According to r²SCAN+rVV10, a perovskite cell of 8 CaTiO$_3$ units with co-substitution of 2 Ca by Na and 2 Ti by Ta (disorder modeled by one quasirandom supercell at zero stress) (remark: not checked against measurements; the perovskite cell's tilts and polarity may come from its cation order) has an excess energy over a mechanical mixture of 0.75 perovskite CaTiO$_3$ and 0.25 perovskite NaTaO$_3$ of 39.4 meV per formula unit.